DFT results

## GaNiZr4 (I422)
r2SCAN+rVV10 results
average DOS within approximately ±0.2 eV of the Fermi level: 1.032 states/eV per atom

## As2Rh2Y (P4/nmm)
r2SCAN+SOC results
average DOS within approximately ±0.2 eV of the Fermi level: 0.564 states/eV per atom

## CaNi2Ga2, (100) film, about 8 Å thick, with Eu for the outermost Ca
r2SCAN results
average DOS within approximately ±0.2 eV of the Fermi level: 0.681 states/eV per atom
spin polarization near E_F: 16.74 %
largest local spin magnetic moment μ_spin: 6.873 Bohr magnetons

## TiPd4 (I4/m), (110) surface, 13.1 Å film
r2SCAN results
average DOS within approximately ±0.2 eV of the Fermi level: 0.856 states/eV per atom

## Al4Co2Ni (R3m), (11-20)-oriented surface, 5.4 Å film
r2SCAN results
average DOS within approximately ±0.2 eV of the Fermi level: 0.454 states/eV per atom
spin polarization near E_F: -7.00 %
largest local spin magnetic moment μ_spin: 1.743 Bohr magnetons

## AuCuGa2La (P4/nmm)
r2SCAN results
average DOS within approximately ±0.2 eV of the Fermi level: 0.534 states/eV per atom

## ZrTaSi (I4/mmm), (001) surface, 7.3 Å film
r2SCAN+SOC results
remark: doubtful
average DOS within approximately ±0.2 eV of the Fermi level: 0.550 states/eV per atom

## Ca2Ag3In2 (C2/m), (100) surface, 5.1 Å film
LDA results
remark: doubtful
average DOS within approximately ±0.2 eV of the Fermi level: 0.518 states/eV per atom